PBEsol+DMFT gives hcp titanium (ε_biax = -0.5% in the (112̄0) plane) a maximum PM-phase persistent d-shell moment of 0.129 μ_B, a largest equal-time local magnetic moment of any d shell of 1.679 μ_B and a quasiparticle mass renormalisation of 1.210.

PBEsol+DMFT predicts that TaMo3S7Te (space group P3m1) has a maximum PM-phase persistent d-shell moment of 0.075 μ_B, a largest equal-time local magnetic moment of any d shell of 1.751 μ_B and a quasiparticle mass renormalisation of 1.012.

PBEsol+DMFT predicts that Pb2MnNSb (space group P4/mmm) (on the lattice of Pb2CaNSb) has a maximum PM-phase persistent d-shell moment of 4.378 μ_B and a largest equal-time local magnetic moment of any d shell of 4.426 μ_B.

PBEsol+DMFT predicts that Cu₃NiPd (space group C2/c, #15) (lattice parameters set to PdAuCu₃ values) has a maximum PM-phase persistent d-shell moment of 0.561 μ_B, a largest equal-time local magnetic moment of any d shell of 1.014 μ_B and a quasiparticle mass renormalisation of 2.236.